Rh(111) with 6.0 Cl/nm² on the terrace, etch step *RhCl2 + *Cl → RhCl3(g) (the Rh is an adatom, and takes Cl from the terrace), surface area of 0.99 nm² per cell by r²SCAN+rVV10 (remark: its electronic state is in doubt; r2SCAN+rVV10's magnetism here may be an artefact) → interatomic Rh-Cl distance in the activated complex (bond made by the reaction) 3.20 Å, Rh-Cl distance at the transition state, a bond that the reaction breaks, shorter of two 2.28 Å, Rh-Cl distance at the transition state, a bond that the reaction breaks, longer of two 3.58 Å, lower bound on the imaginary frequency of the transition state 42 cm⁻¹